When a single F adatom on Au(100) is calculated with r²SCAN+rVV10 (remark: this method missed its lab check on barriers), the hopping diffusion barrier in the easiest direction is 0.136 eV.
When C on Al's site next to Zr on Al's site in α-Al2O3 (space group R-3c) (charge -1, spin 1/2, about C1 symmetry, nucleus: Zr with 7 O at 1.91 to 2.82 Å and 1 C at 2.24 Å, part of the defect, 2.24 Å from the atom with the most spin) is calculated with DD-PBE0 on HSE06 geometries (remark: this charge is never the stable one; the isotropic part lacks core polarization), the axial ⁹¹Zr hyperfine coupling b (A∥ = a + 2b) is -7.79 MHz.
We ran DFT-r2SCAN on K diffusing by the vacancy mechanism in elemental silver (space group Fm-3m) (Ag-site substitutional–vacancy pair, vacancy also on the Ag site) (remark: this method missed its lab check on differences between solutes) and found that its activation energy of diffusion with equilibrium vacancies is 1.05 eV and its activation energy of diffusion at a fixed vacancy concentration is 0.21 eV.
When interstitial Cl in amorphous In-Ga-Zn oxide (In:Ga:Zn = 1:3:6) (mean over sites) is calculated with HISS + transition-state theory with r²SCAN prefactors (remark: a learned potential made the glass; not checked against measurements; a lower hop is often missed; one hop doesn't show how mobile it is), the log10 of the lowest-barrier hop's rate per second (charge -1, Cl moves to another place, at 100 °C) is -6.2, the log10 of the lowest-barrier hop's rate per second (charge -1, Cl moves to another place, at 250 °C) is -0.7 and the log10 of the lowest-barrier hop's rate per second (charge -1, Cl moves to another place, at 400 °C) is 2.3.
When atomic I adsorbed on Ni/Si-terminated NiSi(111) precovered with 1.9 (EtCp) per nm² (lateral cell area: 1.54 nm²) is calculated with rev-vdW-DF2 (remark: this method missed its lab check on clean surfaces; the clean surface's cell may differ in width), the change in adsorption energy from the clean surface (positive if weaker) is -0.09 eV.
When Al on Si's site next to B on C's site in 3C-SiC (space group F-43m) (3C polytype, charge -1, spin 1/2, about C3v symmetry, nucleus: C with 3 Si at 1.85 to 1.86 Å and 1 Al at 1.96 Å, 3.29 Å from the atom with the most spin, mean of 3 alike) is calculated with r²SCAN on HSE06 geometries, the net spin on the atom (in its Voronoi cell) is 0.037 electrons.
We ran r²SCAN+rVV10 on rev-vdW-DF2 geometries on an ordered monolayer of the amine C10H6F17N (R-NH2 → RNH2*, R = 1H,1H,2H,2H-perfluorodecyl) on bare tetragonal SrTiO3(001), TiO2-ended (areal density 2.2 nm⁻², 2-molecule supercell) (remark: this kind of calculation missed its lab check; such changes were mostly too negative) and found that its change in work function on coating (the step in the vacuum level, with no band bending) is -0.95 eV.
When a Mn substitutional on B in boron nitride (space group F-43m) (charge +1, spin 1/2, about D2d symmetry, nucleus: Mn with 4 N at 1.75 Å, part of the defect and with the most spin) is calculated with PBEsol on HSE06 geometries (remark: transition-metal guests' couplings missed their lab check; not a gapped ground state in this method; the orbital term is left out, and may be large), the isotropic ⁵⁵Mn hyperfine coupling a is -76.3 MHz and the axial ⁵⁵Mn hyperfine coupling b (A∥ = a + 2b) is 72.3 MHz.
We ran rev-vdW-DF2 on NH2NH* on CO-precovered Mo(110), 7.1 CO nm⁻² (lateral cell area: 1.12 nm²) and found that its net Bader charge on the adsorbate is -0.33 e, its work function change on adsorption is -0.53 eV and its highest harmonic wavenumber of the adsorbate is 3298 cm-1.
When an N vacancy near the interface of Si3N4 on the polar faces of Al0.25Ga0.75N (5.0 Å into the amorphous Si3N4 from interface 1, the metal face, (0001), of Al0.25Ga0.75N against Si3N4, at a site bonded to 3 Si) is calculated with DFT-r2SCAN (remark: one site in one model; includes a wider rearrangement of the stack; the same calculation in HSE06 missed its lab check), the effective correlation energy U (charge 0) is 0.73 eV.
When the gas-phase formation of Al(CH3)F2 and In(CH3)2F from AlF3 and In(CH3)3 via ligand exchange is calculated with collision-limit rate theory on PBE0-D3(BJ)//ωB97X-D3(BJ) (remark: not checked against measurements; no saddle was found, and the real rate may be far lower; the pair may be trapped as a complex), the log10 of an upper bound on the rate constant in cm³ molecule⁻¹ s⁻¹ (100 °C, high-pressure limit) is -14.7, the log10 of an upper bound on the rate constant in cm³ molecule⁻¹ s⁻¹ (200 °C, high-pressure limit) is -13.4, the log10 of an upper bound on the rate constant in cm³ molecule⁻¹ s⁻¹ (300 °C, high-pressure limit) is -12.6 and the log10 of an upper bound on the rate constant in cm³ molecule⁻¹ s⁻¹ (400 °C, high-pressure limit) is -12.1.
We ran PBEsol on r²SCAN geometries on Y on Ti's site in TiC (space group Fm-3m) (remark: not checked against measurements) and found that its solution energy (against bulk Y and bulk Ti) is 3.44 eV.
We ran rev-vdW-DF2//r²SCAN+rVV10 on the etch step (*N)2(*NH)SiCl + HCl(g) → (*N)(*NH)SiCl2 + *NH (HCl breaking the Si-N back bond (to *N)) on β-Si3N4(0001) with a mixed termination of 6.0 NH2 nm⁻² and 6.0 NH nm⁻² (1.50 nm² slab model) (remark: not checked against measurements; a proton is already shared or passed in the adsorbed state) and found that its adsorption energy before reaction (negative if bound) is -1.04 eV.
We ran ωB97M-V//ωB97X-D3(BJ) on the gas-phase dissociation TePhCl → TeCl + Ph (remark: not checked against measurements) and found that its bond dissociation energy at 0 K is 2.68 eV.
When a B interstitial defect in B1 lead sulphide (under the most favourable growth conditions for the dopant, Δμ_B = -0.15 eV relative to the elemental phase) is calculated with r²SCAN+rVV10 with HSE06 band edges + a hydrogenic model with r²SCAN's band mass (remark: a lower state may be missing; not checked against measurements), the formation energy with Fermi level at valence band top (charge 0) is 3.04 eV.
We ran RPBE on a defect pair of an O interstitial defect and a vacant Al site in Zr3Al (space group Pm-3m) (remark: not checked against measurements) and found that its formation energy relative to that of O's most stable site (extreme Zr-rich limit, where a native defect costs no energy) is 1.37 eV, its formation energy relative to that of O's most stable site (extreme Al-rich limit, where a native defect costs no energy) is 2.55 eV and its formation energy relative to that of O's most stable site (chemical potentials midway between their two extremes) is 1.96 eV.
We ran binary-encounter-Bethe (BEB) theory on G0W0 levels//ωB97X-D3(BJ) on gaseous Zn(vinyl)2 (name: divinylzinc) (remark: not checked against measurements) and found that its electron energy at the peak of the ionization cross section is 77 eV.
When V_O–N complex near the a-SiO2/a-InGaZnO4 interface, model 2 (1.3 Å from interface 2 on the amorphous InGaZnO4 side) is calculated with DFT-HSE06 (remark: one site in one model; shallow levels aren't counted; the defect moves or rebonds away from this site; includes a wider rearrangement of the stack; a more oxidized form may be more stable), the stable charge with the Fermi level at the VBM of amorphous InGaZnO4 is 5 e.
When the reaction HI(g) → I(surface) + 1/2 H2(g) on initially bare Si(111), with adatoms and rest atoms (2×2), after adsorbing 7.8 I per nm² (1.53 nm² cell) is calculated with RPBE//r²SCAN+rVV10 (remark: r2SCAN+rVV10 missed its lab check on metals; a rebuilt layer, which a real surface needn't reach), the mean reaction energy (from zero up to this coverage) is -1.02 eV.
We ran rev-vdW-DF2 on inward diffusion of B at the Al-terminated NiAl(100) surface (1.5 B atoms/nm², from its most stable site up to 2.15 Å deep to that 2.15 to 4.3 Å deep) (remark: not checked against measurements; a host atom moved far off its site; metastable, as a structure with a displaced host atom lies lower; run without spin, though it may be magnetic; a lower route may have been missed) and found that its overall barrier (without zero-point energy) is 0.87 eV, its zero-point correction to the barrier is 0 eV and its rate prefactor (300 °C) is 5.6e+12 s⁻¹.
We ran HSE06 on r²SCAN+rVV10 geometries on Li-Ti co-doped h-BN-like AlN (8.33% Li, 16.7% Ti of cation sites), constrained to be planar (zero pressure, one Al36Ti8Li4N48 SQS) (remark: not checked against measurements) and found that its energy relative to the wurtzite phase is 75.6 meV per formula unit.
We ran one-shot HSE06 on r²SCAN+rVV10 orbitals and geometries on a free-standing (110) slab of tetragonal (P42/nmc) ZrO2 with 6 cation layers (Miller indices referred to a 3.6 × 3.6 × 5.2 Å cell, 1 H2O adsorbed per 26 Å² surface cell on each side) (remark: the same calculation in r2SCAN+rVV10 missed its lab check; the bare film is only metastable; it may have no barrier to the lower form; only metastable) and found that its energy change from the bare film (per H2O taken up, negative if favorable) is -1.651 eV.
We ran r²SCAN+rVV10 on initially bare (110)-oriented GaAs after a surface uptake of 6.7 × 10¹⁴ HCl/cm² (A = 1.35 nm² per surface cell) (remark: a rebuilt layer, which a real surface needn't reach; from a provisional projection) and found that its mean ICOHP of the intact back bonds to As before the modification (surface Ga bonded to 1 Cl of the added atoms) is -5.17 eV and its mean ICOHP of the intact back bonds to As after the modification (surface Ga bonded to 1 Cl of the added atoms) is -5.00 eV.
We ran r²SCAN ΔSCF on r²SCAN+rVV10 geometries on a surface Ti atom (bonded to 5 N, and to O of the adsorbate; level with the adsorbate-free surface's top heavy atom) beside intact adsorbed WOCl4 on bare, unpassivated (100) TiN (surface concentration Γ = 0.86 nm⁻²) (remark: its lab check passed, but had no case like this) and found that its core-level Ti 2p3/2 binding-energy shift (relative to the substrate's own line) is 0.28 eV, its initial-state part of the Ti 2p3/2 shift (relative to the substrate's own line) is 0.31 eV and its final-state (screening) part of the Ti 2p3/2 shift (relative to the substrate's own line) is -0.03 eV.
When Y diffusing by the vacancy mechanism in RuTi (space group Pm-3m) (from substitutional Y on the Ru sublattice plus an Ru vacancy, the most stable pair having Y on an Ti site) is calculated with RPBE on r²SCAN geometries (remark: not checked against measurements; a structure wasn't relaxed in its final electronic state; may not be converged with the cell's size; the host rearranges differently round the pair and the lone vacancy), the solute-vacancy binding energy (positive if they attract) is 1.12 eV.
When one H atom on free-standing single-layer 1H-MoS2 bearing one top-face O-for-S substitution is calculated with HSE06-D3(BJ) on r²SCAN+rVV10 geometries (remark: r2SCAN+rVV10 missed the one such barrier measured; the atom probably desorbs more easily than it passes; partly strain, at r2SCAN+rVV10's lattice constant), the barrier to pass through the sheet from where it lands (from above) is 1.67 eV and the barrier to pass through the sheet from where it lands (from below) is 0.97 eV.
We ran r²SCAN molecular dynamics on the recoil ejection of HfF3 from the surface of fluorinated monoclinic HfO2(001), with 7.6 bridging F per nm², then modified (added HF: 0.9 per nm²) (11.89 eV recoil along the outward surface normal applied to HfF3 as a unit, bridging ligands included, 4 Hf-O and 2 F-Hf surface bonds, Hf 1.74 Å beneath the topmost atom, 1.06 nm² supercell, T = 0 K, single MD trajectory, fragment taken as the kicked atoms with any ligands carried along, less any that detached) (remark: may be off, as the trajectory didn't conserve energy well) and found that its magnetic moment within the departing fragment's atomic spheres (at 218.21 fs) is 0.00 μB, its magnetic moment within the departing fragment's atomic spheres (at 300.71 fs) is 0.00 μB and its magnetic moment within the departing fragment's atomic spheres (at 419.23 fs) is 0.00 μB.
When Li on Al's site next to O on N's site in wurtzite AlN (space group P63mc) (charge +1, spin 1, about Cs symmetry, nucleus: Al with 4 N at 1.87 to 1.89 Å, 1.89 Å from the atom with the most spin, mean of 2 alike, the higher in isotropic coupling's size of 2 such) is calculated with DFT-HSE06, the quadrupole coupling eQVzz/h of ²⁷Al is 3.78 MHz, the field-gradient asymmetry η is 0.36, the net spin on the atom (in its Voronoi cell) is -0.003 electrons, the net s spin on the atom (in its PAW sphere) is -0.003 electrons, the net p spin on the atom (in its PAW sphere) is -0.005 electrons and the net d spin on the atom (in its PAW sphere) is 0.004 electrons.
We ran rev-vdW-DF2 on an untwisted (0°) GaSe bilayer with AbbA BccB interlayer registry (4 GPa out-of-plane compression, bottom-to-top site notation, anions capitalized) (remark: not checked against measurements; sensitive to the choice of valence shells) and found that its interlayer spacing between the facing atomic planes is 2.751 Å.
When the reaction Rh(C2H4)2(acac)* → Rh(C2H4)(acac)* + C2H4* on Rh(111) precovered with 11.4 Al per nm² (1.57 nm² cell, acac: acetylacetonate) is calculated with optB88-vdW//rev-vdW-DF2 (remark: the same calculation in rev-vdW-DF2 missed its lab check on clean surfaces' barriers; the layer has a lower arrangement that the search missed; the barrier may be far too high, as the path may not begin at the reactant's lowest pose; the surface itself rearranges; the search may have missed a lower arrangement of the layer), the energy of the transition state relative to the gas-phase reactant is -3.67 eV.
We ran DFT-r2SCAN on an O atom (bonded to 1 In and 3 Zn; 3.73 Å from the defect) at two interstitial H from a split H2 (charge 0; as one H on metal and a hydroxyl; the metals nearest to either H are Zn at 1.7 Å, In at 2.1 Å, In at 2.6 Å, In at 2.8 Å and In at 2.9 Å) in amorphous indium-zinc oxide (2:1 In:Zn) (remark: such values missed their lab check; a learned potential made the glass) and found that its quadrupole coupling C_Q of ¹⁷O is -1.19 MHz and its field-gradient asymmetry η is 0.57.
We ran rev-vdW-DF2 on the band of the torsion of CH3 bonded to N (mixed with the skeletal bend at Hf bonded to three N and two O; rock of CH3 bonded to N; 2 modes per cell) at the reacting site after the step B-O-H* + Hf(NMe2)4 → B-O-Hf(NMe2)3* + HNMe2 (earlier: BCl3 binds at O-H and loses Cl as HCl, then H2O replaces the grafted group's Cl with OH, releasing HCl (twice)) on low-cristobalite SiO2(101) (single-silanol coverage: 4.9 nm⁻²) (A_cell = 1.6 nm²) (remark: not checked against measurements; the product may have lower forms; less sure, as it couples to atoms that were held) and found that its infrared intensity (per cell, field normal to the surface) is 6.2 km/mol.